Within LDA on r2SCAN+rVV10 geometries, a free-standing Hf$_{0.5}$Zr$_{0.5}$O$_2$ slab (parent phase: polar orthorhombic Pca21, orientation: (001), cation layers: 6) (P ∥ c, Hf/Zr layer-ordered, 1×2 supercell, passivated by 2 OH⁻ on the +P face and 2 H⁺ on the −P face, 2 In_Hf + 1 V_O per 53 Å², dopants in the top cation layer of the −P face) (remark: the same calculation in r2SCAN+rVV10 missed its lab check; includes a lasting rearrangement of the host; includes a rearrangement of a face with the dopants in the middle) is found to have a ΔE$_{seg}$(In) relative to the middle of the film, < 0 if favorable of -0.610 eV per In.
Within one-shot HSE06 on r2SCAN+rVV10 orbitals and geometries, an unsupported (10-10) nanosheet of 6 cation layers taken from the wurtzite polymorph of AlN (P6_3mc) (3×2, bare, 1 In for Al per cell (92 Å²), dopants in the topmost cation layer) (remark: the same calculation in r2SCAN+rVV10 missed its lab check) is found to have a ΔE$_{seg}$(In) relative to the middle of the film, < 0 if favorable of -0.693 eV per In.
an unsupported ultrathin film of alpha-phase Al$_2$O$_3$ (corundum, R-3c) consisting of 7 cation layers parallel to (0001) (clean 2×2 slab cell, 1 In replacing Al per 78 Å² cell, dopants one cation layer below the surface, indices w.r.t. the 4.8 × 4.8 × 13.0 Å cell) was studied in r2SCAN on r2SCAN+rVV10 geometries (remark: the same calculation in r2SCAN+rVV10 missed its lab check), where its ΔE$_{seg}$(In) relative to the middle of the film, < 0 if favorable equals -0.201 eV per In.
Within one-shot HSE06 on r2SCAN+rVV10 orbitals and geometries, an unsupported (10-10) nanosheet of 6 cation layers taken from the wurtzite polymorph of ZnO (P6_3mc) (2 × 1 lateral supercell, no passivation, In_Zn ×1 and N_O ×1 per 34 Å² cell, dopants in the second cation plane) (remark: the same calculation in r2SCAN+rVV10 missed its lab check) is found to have a ΔE$_{seg}$(In) relative to the middle of the film, < 0 if favorable of -0.123 eV per In.